Calculated properties

Compound	Symmetry	System	Functional	Remark	Result
gaseous RuMe3⁻	-	singlet, anion of: trimethylruthenium	ωB97X-D3(BJ)	-	Hirshfeld charge on the Ru atom 0.04 e; Hirshfeld charge on each methyl ligand -0.35 e
rock salt Al0.75Sc0.25N with La on 4.17% of the cation sites	-	stress-free, one quasi-random Al34Sc12La2N48 cell	PBEsol	the same calculation in r2SCAN+rVV10 missed its lab check	energy relative to the wurtzite phase 188.8 meV per formula unit
diamond cubic Si	Fd-3m	N on Si's site next to Zn on Si's site, charge 0, spin 1/2, about Cs symmetry, nucleus: Si with 4 Si at 2.36 to 2.37 Å, 3.85 Å from the atom with the most spin, mean of 2 alike	DD-PBE0 on HSE06 geometries	the isotropic part lacks core polarization	isotropic ²⁹Si hyperfine coupling a -5.58 MHz; axial ²⁹Si hyperfine coupling b (A∥ = a + 2b) -2.65 MHz
freestanding HfO₂ membrane with (011) faces and 8 cation layers, derived from the antipolar orthorhombic Pbca polymorph	-	indexed on a 10.0 × 5.2 × 5.0 Å cell, with 3 H2O taken up on each face per 72 Å² cell	PBEsol on r2SCAN+rVV10 geometries	the same calculation in r2SCAN+rVV10 missed its lab check	surface energy (mean of both faces, relative to the crystal and free H2O at 0 K) 0.50 J/m2; energy change from the bare film (per H2O taken up, negative if favorable) -1.951 eV
SiCl₂N(C(CH₃)(NCH₃))(CH₃)* → Me-amd* + SiCl₂* on the Ni/Si-terminated NiSi(111) surface	-	Me-amd: N,N'-dimethylacetamidinate	rev-vdW-DF2	not checked against measurements	reaction energy (each species adsorbed separately) -0.17 eV
amorphous InGaZnO₄ generated with a cooling rate of 3 K/ps	-	Zn atom (bonded to 4 O at 1.90 to 2.27 Å), defect-free, quenched sample 7	r2SCAN with semicore states	such values missed their lab check; a learned potential made the glass	quadrupole coupling C_Q of ⁶⁷Zn 45.0 MHz
SiH₄ at the mono-H-terminated Ge(111) surface, one H per topmost Ge	-	coverage 0.80 per nm², intact	ωB97M-V//r2SCAN+rVV10	not checked against measurements	adsorption energy (negative if bound) -0.19 eV
tetragonal (P42/nmc) Hf0.5Zr0.5O2	-	clamped to the polar phase's (101) plane at +2% biaxial strain, in its own lowest orientation, one quasi-random Hf16Zr16O64 cell	HSE06 on r2SCAN+rVV10 geometries	not checked against measurements; the tetragonal cell is distorted, and is tetragonal only on average	calculated band gap 5.97 eV
the aqueous cleavage of the B-O bond of [B(OH)3-OSiH3]⁻ (a cluster model of borosilicate glass) by acid hydrolysis with H3O⁺	-	3 further explicit waters, etchant at 1 mol/L, dissociative path	ωB97M-V/SMD//B3LYP-D4	this method missed its lab check	Gibbs energy of the reactant complex relative to the separated reactants (25 °C) -20.5 kJ/mol; Gibbs energy of the first transition state relative to the separated reactants (B-O breaks, 25 °C) 2.6 kJ/mol; Gibbs energy of the intermediate relative to the separated reactants (with the bond broken and nothing in its place, 25 °C) -36.1 kJ/mol; Gibbs energy of the second transition state relative to the separated reactants (B-O forms, 25 °C) -3.5 kJ/mol; Gibbs energy of the product complex relative to the separated reactants (25 °C) -6.4 kJ/mol
isolated He⁰–Sr⁰ atom pair	-	lowest electronic state found, relative to the separate atoms	scalar-relativistic LDA	not checked against measurements	interaction energy (3.5 Å apart) 0.031 eV; interaction energy (3.75 Å apart) 0.012 eV
gaseous acac	-	name: the neutral radical of the acetylacetonato ligand	ωB97M-V//ωB97X-D3(BJ)	-	O 2p share of the orbital emptied by vertical ionization 76 %; C 2p share of the orbital emptied by vertical ionization 18 %; root-mean-square radius of the orbital emptied by vertical ionization 1.5 Å
(111)-oriented bixbyite-phase In₂O₃ with HBr adsorbed on its previously bare surface at an areal density of 6.8 nm⁻²	-	1.78 nm² cell	r2SCAN+rVV10	a rebuilt layer, which a real surface needn't reach; from a provisional projection	mean ICOHP of the intact back bonds to O before the modification (lifted surface In bonded to 3 Br of the added atoms) -4.16 eV; mean ICOHP of the intact back bonds to O after the modification (lifted surface In bonded to 3 Br of the added atoms) -3.68 eV
non-crystalline Si₃N₄ functionalized with NH₂ at 4.3 groups/nm² and NH at 4.3 groups/nm²	-	surface Si atom (bonded to 3 N, and to O of the adsorbate; 2.2 Å below the adsorbate-free surface's top heavy atom) beside reacted butanal (inserted into a surface Si-N bond), coverage 0.86 per nm²	r2SCAN on r2SCAN+rVV10 geometries	one small patch, and a learned potential made the glass; the surface is metastable, as it has a lower form; other products may be lower	Bader charge of Si (ground state) 3.10 e; Bader charge of Si (with the core hole, counting its charge) 3.13 e
appearance of Cl⁺ from gaseous SnCl(OH) under electron impact (co-products: Sn(OH) + 2 e⁻)	-	-	PBE0-D3(BJ)//ωB97X-D3(BJ)	not checked against measurements	thermochemical threshold energy at 0 K 17.11 eV
Al₃Ir	P6₃/mmc	Alᵢ center	PBEsol + transition-state theory with r2SCAN vibrations	the same calculation in r2SCAN missed its lab check on diffusion in compounds; may depend on the cell's size; may not be converged with the cell's size; the crystal distorts easily, so it may depend on the cell; an unusually large prefactor, for which the harmonic approximation is untested	log10 of the defect's own diffusion coefficient in cm²/s at 300 °C (along c) -10.3
HF* + * → F* + H* on Si-terminated Mo₅Si₃(110), with * a surface site	-	-	optB88-vdW//rev-vdW-DF2	the same calculation in rev-vdW-DF2 missed its lab check	activation barrier from the adsorbed reactant 0.34 eV; energy of the transition state relative to the gas-phase reactant 0.11 eV
reactant complex of the gas-phase oxidative addition Ru(chd)(CO)2 + HCl → RuH(chd)Cl(CO)2	-	singlet; chd: 1,3-cyclohexadiene	r2SCAN-D4//ωB97X-D3(BJ)	not checked against measurements	enthalpy at 298 K relative to the separated reactants -39.2 kJ/mol
the gas-phase dissociative electron attachment e⁻ + Mg(NMe2)2 → Mg(NMe2)⁻ + NMe2	-	-	PBE0-D3(BJ)//ωB97X-D3(BJ)	not checked against measurements	thermochemical threshold energy at 0 K 1.49 eV
gas-phase reaction BiMe2(NHtBu) → BiMe2 + NHtBu	-	-	r2SCAN-D4//PBE0-D3(BJ)	not checked against measurements	bond dissociation enthalpy at 298 K 192.4 kJ/mol
bare RuAl(110)	-	surface Ru atom (bonded to 6 Al and 4 Ru, and to F and Si of the adsorbate; level with the adsorbate-free surface's top heavy atom) beside intact adsorbed SiF4, coverage 1.00 per nm²	r2SCAN on r2SCAN+rVV10 geometries	partly dissociated, with a bond stretched by over 18%; at best metastable, as a reacted form is lower	Bader charge of Ru (ground state) -1.61 e; Bader charge of Ru (with the core hole, counting its charge) -1.46 e
Cl-substituted β-Ga₂O₃ (C2/m, Cl on O sites, Cl/(Cl+O) = 5.56 at.%, 3.2×10²¹ cm⁻³)	-	periodic array of neutral dopants, site beside 3 Ga (1 of them tetrahedral), at the undoped r2SCAN lattice, no spin-orbit coupling	HSE06 on r2SCAN geometries	not checked against measurements	dopant scattering potential for electrons (rms matrix element times cell volume, between states 0.87 Å⁻¹ apart and 1.74 eV from the band edge) 33 eV Å³
free-standing h-BN monolayer with one B vacancy and one Ag adatom, at 2% biaxial tensile strain	-	-	RPBE on r2SCAN+rVV10 geometries	the same calculation in r2SCAN+rVV10 missed its lab check	binding energy (at its deepest site, against the free atom, positive if bound) 2.89 eV; energy relative to the free atom (at the transition state for passing through) -1.71 eV; energy relative to an adatom on the pristine sheet (at its deepest site) -3.10 eV; energy relative to an adatom on the pristine sheet (at the transition state for passing through) -1.92 eV
amorphous Ga-Zn oxide (Ga:Zn = 1:1)	-	Zn atom (bonded to 4 O at 1.94 to 2.03 Å), defect-free, quenched sample 1	LAK on r2SCAN geometries	such values missed their lab check; a learned potential made the glass; the sign means little, as η is near 1	quadrupole coupling C_Q of ⁶⁷Zn -17.5 MHz
palladium triphosphide (PdP₃)	Im3̄	r2SCAN structure	LAK	-	product ρλ of resistivity and mean free path (constant mean free path) 25.9 ×10⁻¹⁶ Ω m²
tetragonal strontium titanium trioxide	I4/mcm	V_Sr center, charge -2, atom: Sr with 12 O at 2.66 to 2.90 Å, 3.9 Å from the defect	PBEsol ΔSCF on r2SCAN geometries	such values missed their lab check, which had only other elements	core-level Sr 3d binding-energy shift (relative to the perfect crystal) 0.12 eV
Ta(NtBu)(NEtMe)3 adsorbed on hydroxylated α-Al2O3(0001), with 15.3 bridging OH per nm²	-	coverage 0.73 per nm², intact	RPBE-D3//r2SCAN+rVV10	not checked against measurements	adsorption energy (negative if bound) -1.25 eV
pristine TiN(100)	-	HfCl4 adsorbed on a full inhibitor layer of 3-hexyne (bound by hexyne → C6H9* + ½ H2; 2.8 per nm²), less one molecule per cell,, 1.78 nm² cell	transition-state theory on r2SCAN+rVV10	not checked against measurements; its electronic state is in doubt; with estimated vibrations	Arrhenius activation energy of molecular desorption (250 °C) 1.99 eV; log10 of the prefactor of molecular desorption in s⁻¹ (250 °C) 18.0; log10 of the rate constant of molecular desorption in s⁻¹ (150 °C) -5.8; log10 of the rate constant of molecular desorption in s⁻¹ (250 °C) -1.2; log10 of the rate constant of molecular desorption in s⁻¹ (350 °C) 1.9
formation of SiClN(CH₃)₂* and an adsorbed chlorine atom from SiCl₂N(CH₃)₂* on silicon-terminated C49-type TiSi₂(021) (Miller indices for a < c < b)	-	-	harmonic transition-state theory on rev-vdW-DF2	this method missed its lab check on barriers; the barrier may be too low, as DFT didn't follow the whole path	log10 of the forward rate constant in s⁻¹ (200 °C) 11.4; log10 of the forward rate constant in s⁻¹ (300 °C) 11.5; log10 of the forward rate constant in s⁻¹ (400 °C) 11.6; log10 of the backward rate constant in s⁻¹ (300 °C, per site at unit coverages) 6.0
polar orthorhombic (Pca21) HfO2 with Ca on 6.25% of the cation sites and compensating vacancies on 3.12% of the O sites	-	(111) film at -2% biaxial strain, one quasi-random Hf30Ca2O62 cell	PBEsol	not checked against measurements	mean static permittivity (at fixed strain) 21.2; static permittivity normal to the film (at fixed strain) 23.2; mean optical permittivity 5.01; static permittivity along the long axis a (at fixed strain) 19.0; static permittivity along b (at fixed strain) 21.7; static permittivity along the polar axis c (at fixed strain) 22.8
As dangling bond with one As, one Ga and one In back-bond near the Al₂O₃/As-terminated In₀.₅Ga₀.₅As(001) interface	-	1.4 Å into the In0.5Ga0.5As from interface 2, the lower As-terminated (001) face of In0.5Ga0.5As against Al2O3, total charge 0, reaction: As• + NH3 → As-NH2 + H	HISS	one path at one site in one model; the bonds that change differ from those named; the released atom ends up bonded, not free; the products have a lower arrangement; not checked against measurements	energy of the final state relative to the neutral dangling bond alone and NH3 in the gas -0.38 eV
stepped 4H-SiC(0001̄) surface with bilayer steps, H-terminated except at the reaction site	-	reaction NH3(g) → NH2* + H* (dissociative adsorption) at two neighbouring atoms of a step's edge (bare Si and bare Si), 2.62 nm² cell	RPBE//r2SCAN+rVV10	r2SCAN+rVV10 missed its lab check on barriers; a spin crossing wasn't calculated	activation barrier (from the adsorbed state) 0.03 eV; reverse barrier 2.19 eV
SiMe3F adsorbed on hydroxylated monoclinic ZrO2(-111), with 4.5 bridging OH per nm²	-	coverage 0.75 per nm², intact	HSE06-D3//r2SCAN+rVV10	not checked against measurements; at best metastable, as a reacted form is lower in r2SCAN+rVV10	adsorption energy (negative if bound) -0.93 eV